Calculated properties

InGa2AlSb4 in P-42m, no. 111 by r2SCAN => elastic stiffness c13 37.58 GPa, elastic stiffness c33 81.40 GPa, elastic stiffness c44 37.33 GPa, Poisson's ratio (Voigt–Reuss–Hill average) 0.258, Vickers hardness (empirical model) 4.495 GPa, isotropic aggregate VP 4.183 km s⁻¹
Ca2SnS2Se2 in I4/mmm, no. 139 by PET-OMat-S (machine-learned potential) => ΔHf -1.02 eV per atom
NbTa3Co7Cu in P3m1, no. 156 by PBEsol => ΔHf -0.19 eV per atom
nitrogen dioxide (NO2) in P-1, no. 2 by HSE06+D3 => unit-cell edge length a 4.054 Å, b-axis length 4.033 Å, lattice constant c 5.216 Å, mass density 1.886 g/cm^3, avg. NN distance rNN 1.189 Å, shortest O–X distance (X in the first shell) 1.188 Å [experiment: NO2 (solid, Im-3): density 1.979 g/cm³ (78 K)]
TiWMn in I4mm, +2% biaxial strain in the (110) plane, other dimensions held by r2SCAN => DOS within ~0.2 eV of EF 0.399 states/eV per atom, mean carrier speed at the Fermi energy 5.264 10⁵ m/s, E_strained − E_unstrained 17.15 meV atom⁻¹, average in-plane stress (σxx + σyy)/2 (tensile > 0) 9.516 GPa
Nb15Co in Cmmm, no. 65 by r2SCAN => unit-cell edge length a 6.521 Å, b-axis length 9.367 Å, lattice constant c 9.150 Å, mass density 8.631 g/cm^3, avg. NN distance rNN 2.780 Å, shortest Nb–X distance (X in the first shell) 2.729 Å
MnAgTl2Te4 in I-42m, no. 121 by PBEsol => elastic stiffness c13 31.45 GPa, elastic stiffness c33 38.16 GPa, elastic stiffness c44 13.46 GPa, highest spin moment of any atom 3.859 Bohr magnetons, Poisson's ratio (Voigt–Reuss–Hill average) 0.384, isotropic aggregate VP 2.675 km s⁻¹
H8NC3Cl in P2_1/c, no. 14, uniaxially strained by +2.4% along [010], zero transverse strain by PBEsol+D3 => computed lowest direct bandgap 5.931 eV